First-principles data

Formula & Space group & Case & Functional & Remark & Result \\
\hline
Ga$_3$AlIn$_2$Se$_6$ & P1, triclinic & P1 order & rev-vdW-DF2 & doubtful & hole mass (harmonic mean over directions) 3.495 m_e \\
Mg2AuAlTe4 & I-42m & - & GGA-PBEsol & - & hole mass (harmonic mean over directions) 0.319 m_e; shear modulus (Hill average) 14.38 GPa; Young's modulus (Hill average) 39.01 GPa; elastic constant C11 57.35 GPa; elastic constant C12 39.96 GPa \\
LiAuCl2 & R-3m & - & rVV10 & doubtful & hole mass (harmonic mean over directions) 1.066 m_e \\
ordered In$_{0.5}$Ga$_{0.25}$Al$_{0.25}$N & Imm2, orthorhombic & +2% biaxial strain in the (001) plane & PBEsol+D3 & - & hole mass (harmonic mean over directions) 0.697 m_e \\
hemusite (MoSnCu$_6$S$_8$) & - & - & LDA & - & hole mass (harmonic mean over directions) 0.489 m_e \\
calcium telluride (CaTe) & R-3m, rhombohedral & - & r2SCAN+D3(BJ) & - & hole mass (harmonic mean over directions) 0.698 m_e \\
C$_6$H$_{11}$AuCl$_2$S$_3$ & P2$_1$2$_1$2$_1$, orthorhombic & +2% uniaxial strain along [001], other dimensions held & r2SCAN+D3(BJ)-ATM & - & hole mass (harmonic mean over directions) 4.957 m_e \\
ordered ScIn$_{0.5}$Ga$_{0.5}$O$_3$ & R3, rhombohedral & - & AM05 & doubtful & hole mass (harmonic mean over directions) 2.132 m_e \\
potassium chloroaurate & C2/c & - & r²SCAN & - & hole mass (harmonic mean over directions) 2.402 m_e \\
Zn$_5$MgS$_3$Te$_3$ & P3m1, trigonal & - & r²SCAN & - & hole mass (harmonic mean over directions) 0.378 m_e \\
Mo2VReS8 & Imm2 & -1.2% biaxial strain in the (010) plane & r2SCAN+D3(BJ) & - & hole mass (harmonic mean over directions) 0.913 m_e; energy relative to the unstrained cell 4.787 meV/atom; mean in-plane stress, positive in tension -3.608 GPa \\
lead-tin yellow type I (Pb$_2$SnO$_4$) & I4/mmm, tetragonal & at 3 GPa & r²SCAN & - & hole mass (harmonic mean over directions) 0.673 m_e; median energy of the optical transitions 6.087 eV \\
Ge$_2$MgSSe$_2$ & P-3m1, trigonal & - & r²SCAN & - & hole mass (harmonic mean over directions) 0.183 m_e; shear modulus (Hill average) 42.40 GPa; Young's modulus (Hill average) 104.8 GPa; elastic constant C11 121.9 GPa; elastic constant C12 36.18 GPa \\
ordered Ga$_{0.5}$Al$_{0.5}$Te$_{0.125}$Se$_{0.875}$ & P3m1, trigonal & -0.75% biaxial strain in the (0001) plane & rev-vdW-DF2 & - & hole mass (harmonic mean over directions) 0.273 m_e; energy relative to the unstrained cell 1.058 meV/atom; mean in-plane stress, positive in tension -0.816 GPa \\
SnCa$_3$F$_2$ & Cmcm, orthorhombic & - & GGA-PBEsol & doubtful & hole mass (harmonic mean over directions) 0.989 m_e \\
ordered In$_{0.25}$Ga$_{0.75}$P$_{0.25}$Sb$_{0.75}$ & Amm2, orthorhombic & - & rSCAN & doubtful: the gap is so narrow that the bands may be inverted & hole mass (harmonic mean over directions) 0.068 m_e \\
ordered W$_{0.25}$Mo$_{0.75}$S$_{1.5}$Se$_{0.5}$ & Imm2, orthorhombic & - & GFN1-xTB (tight binding) & doubtful: it relaxed to a cell whose proportions differ from the given one's by over 8% & hole mass (harmonic mean over directions) 1.221 m_e \\
AlGa2N3 & Cmc21 & -4.5% uniaxial strain along [001], other dimensions held & GGA-PBEsol & - & hole mass (harmonic mean over directions) 0.556 m_e; energy relative to the unstrained cell 27.81 meV/atom; uniaxial stress, positive in tension -17.81 GPa \\
C2As2F12N2Te4 & P21/c & at 3 GPa & rVV10 & doubtful & hole mass (harmonic mean over directions) 1.857 m_e \\
C$_2$H$_6$O$_6$ & P2$_1$/c, monoclinic & at 6 GPa & r2SCAN+D3(BJ) & doubtful & hole mass (harmonic mean over directions) 1.488 m_e \\
C2H10BN & P21/c & at 1.5 GPa & r2SCAN+rVV10 & doubtful & hole mass (harmonic mean over directions) 2.710 m_e \\
ordered Mg$_{0.25}$Cd$_{0.25}$Zn$_{0.5}$S & R3m, rhombohedral & +1.5% biaxial strain in the (0001) plane, other dimensions held & GGA-PBEsol & - & hole mass (harmonic mean over directions) 0.488 m_e; energy relative to the unstrained cell 4.001 meV/atom; mean in-plane stress, positive in tension 2.141 GPa \\
C$_{23}$H$_{11}$F$_5$Te$_2$S$_2$ & P-1, triclinic & - & BEEF-vdW & doubtful & hole mass (harmonic mean over directions) 4.459 m_e \\
3R-CuScO$_2$ & - & - & TPSS & doubtful & hole mass (harmonic mean over directions) 0.981 m_e \\
arsenopyrite-type iridium pernitride & - & -0.5% uniaxial strain along [010] & MS1 & - & hole mass (harmonic mean over directions) 0.404 m_e \\
In2CS & I-42d & +4.5% uniaxial strain along [110] & GLLB-SC & - & hole mass (harmonic mean over directions) 0.216 m_e \\
LaK$_2$SbTe$_3$S & Pm, monoclinic & - & r2SCAN+D3(BJ)+SOC & - & hole mass (harmonic mean over directions) 0.910 m_e \\
C$_{16}$H$_{22}$Br$_6$F$_2$N$_2$Sn & P-1, triclinic & - & HSE06+D3 & doubtful: two programs disagree under rVV10 & hole mass (harmonic mean over directions) 4.720 m_e \\
ordered AlP$_{0.6}$As$_{0.4}$ & C2, monoclinic & - & r²SCAN & - & hole mass (harmonic mean over directions) 0.330 m_e; shear modulus (Hill average) 49.38 GPa; Young's modulus (Hill average) 124.1 GPa; Poisson's ratio (Hill average) 0.257; Vickers hardness (empirical estimate) 7.456 GPa \\
PbZrHf$_2$O$_8$ & P-42m, tetragonal & - & AM05 & - & hole mass (harmonic mean over directions) 1.599 m_e; median energy of the optical transitions 7.544 eV \\
Cd2GeS4 & I-42m & - & vdW-DF-cx & - & hole mass (harmonic mean over directions) 0.859 m_e \\
C2H4As4 & Cc & - & PBEsol+D3 & doubtful & hole mass (harmonic mean over directions) 1.417 m_e \\